Simulation summary

Task: estimate the r²SCAN result for Ga₂Pt₈Ge [C2/m, No. 12].
Answer: number of electrons in occupied 4s states per Ge atom 1.3, band center ε_4s − EF of occupied Ge states -10.36 eV, number of electrons in occupied 4p states per Ge atom 2.7 and band center ε_4p − EF of occupied Ge states -5.25 eV

Q: What does r2SCAN shifted to the HSE06 gap+SOC give for KAcTe2 [R-3m]?
A: The n(0) is 2.34, the high-frequency relative permittivity is 5.46, the real part of the complex refractive index at 589 nm is 2.56, the long-wavelength birefringence is 0.120, the optical anisotropy Δn (589 nm) is 0.188 and the direct optical absorption onset E_onset at 1 μm⁻¹ is 2.70 eV.

Q: What does r2SCAN+U+rVV10 give for FeSn₂B₂O₆ [C2/m, No. 12]?
A: The elastic shear modulus is 19.7 GPa, the Young's modulus (Y) is 50.3 GPa, the Poisson ratio (ν) is 0.27, the density is 4.84 g/cc, the bulk modulus is 33.1 GPa and the elastic anisotropy (universal index) is 1.4.

Task: estimate the r²SCAN result for AlAu₆Cu [I4/mmm, No. 139].
Answer: nearest-neighbour Au–Al distance 2.69 Å, nearest-neighbour Cu–Au distance 2.69 Å and shortest Au–Au distance 2.90 Å

Task: estimate the r²SCAN result for Sr3Ca2Pt2 [C2/c].
Answer: volume per atom 33 Å3/atom

Task: estimate the r²SCAN result for Cu₄Y₃Si₄ [Immm, No. 71].
Answer: DOS at EF 0.20 per eV per atom

Q: What does r²SCAN give for FeCr₂V [F4̄3m, No. 216]?
A: The DOS at EF is 0.45 per eV per atom.

Q: What does r²SCAN give for PaK₃O₄ [P2/c, No. 13]?
A: The electron mass 2° off the c-axis is 5.4 m0, the electron mass in a direction 2° away from the perpendicular to the b–c plane is 17 m0 and the me*[010] is 46 m0.